Calculated properties

crystal, symmetry, functional, result
Cu2GaTeS2, Cc, r²SCAN, elastic tensor component C11 119 GPa; elastic tensor component C12 56.0 GPa; elastic tensor component C13 46.6 GPa; elastic tensor component C22 111 GPa; elastic tensor component C23 49.7 GPa; elastic tensor component C33 124 GPa
CoCu2Al7, P4/mnc, r²SCAN, elastic tensor component C11 232 GPa; elastic tensor component C12 65.1 GPa; elastic tensor component C13 77.1 GPa; elastic tensor component C33 214 GPa; elastic tensor component C44 80.3 GPa; elastic tensor component C66 57.8 GPa